Computed values

| Formula | Space group | Method | Remark | Net moment [μB per atom] |
|---|---|---|---|---|
| MgTi4N2 | Cmcm | r2SCAN | the magnetic order is undecided | 0.0 |
| In$_{4}$Au$_{3}$K | P4/mmm | r2SCAN | - | 0.0 |
| TaHfSe | P4/nmm | r2SCAN+rVV10 | - | 0.0 |
| hexagonal Nb$_{5}$Ge$_{3}$ | - | r2SCAN+rVV10 | - | 0.0 |